Q: What does r2SCAN on r2SCAN+rVV10 geometries give for a surface Co atom (bonded to H and 9 Co; level with the adsorbate-free surface's top heavy atom; one of 2 alike) beside reacted trisilylamine (split into H8NSi3 (on Co) and H (on Co)) on bare Co(0001) (coverage 1.19 per nm²) (remark: other products may be lower)?
A: The ground-state q_Bader(Co) is 0.08 e, the final-state partial charge on Co from Bader analysis, including the charge of the core hole is -0.04 e, the ground-state local spin moment of Co is 1.84 μB and the local spin moment of Co in the presence of the core hole is 0.48 μB.